ruthenium (Ru) (space group P6$_{3}$/mmc), free-standing (11$\bar{2}$0) slab, 1.35 nm thick,, 10-layer slab; PBEsol on rescaled r2SCAN geometries (remark: functionals differ widely on its moments); N(E$_{F}$) 1.19 states/(eV atom)
a-InGaZnO$_{4}$ (low density, 5.53 g/cc), O vacancy holding one H (charge 0; as H on metal; the missing O was bonded to 1 In and 2 Ga; nearest metals Ga at 1.6 Å, In at 2.1 Å, Ga at 2.4 Å, In at 3.5 Å and Zn at 3.5 Å); LAK on r2SCAN geometries (remark: not checked against measurements; a learned potential made the glass; this form is never the stable one in HSE06); standard deviation of the complete electron paramagnetic resonance line shape from hyperfine coupling to indium, gallium and hydrogen nuclei 57.4 mT; RMS field spread σ$_{B}$ of the whole In, Ga and H EPR hyperfine pattern about its center of gravity (largest single-nucleus contribution excluded) 16.4 mT; spin participation number divided by the number of atoms in the cell (N ≈ 170) 0.042
a Si dangling bond (backed by three O) near the interface of SiO2 on Si0.5Ge0.5(001) strained to Si, 3.6 Å into the amorphous SiO2 from interface 2, total charge 0, reaction: Si• + HCl → Si-Cl + H; RPBE + transition-state theory with a kT/h prefactor (remark: one path at one site in one model; an end point may not be fully relaxed; not checked against measurements); log10(k$_{f}$/s⁻¹) with zero-point energy correction at 125 °C 10.7; log10(k$_{f}$/s⁻¹) with zero-point energy correction at 400 °C 11.8; base-10 logarithm of the reverse rate constant (s⁻¹) including zero-point energy at 125 °C 5.9; base-10 logarithm of the reverse rate constant (s⁻¹) including zero-point energy at 400 °C 9.0
polar Pca2₁ phase of ZrO$_{2}$ with 6.25 cat.% Ce, zero stress, single Zr$_{30}$Ce$_{2}$O$_{64}$ SQS, single domain, axis 1 ∥ long axis, axis 3 ∥ P (fluorite reference); r2SCAN meta-GGA (remark: not checked against measurements); elastic tensor component C$_{11}$ 341 GPa; elastic tensor component C$_{22}$ 380 GPa; elastic tensor component C$_{33}$ 373 GPa; elastic tensor component C$_{23}$ 128 GPa; elastic tensor component C$_{13}$ 104 GPa; elastic tensor component C$_{12}$ 134 GPa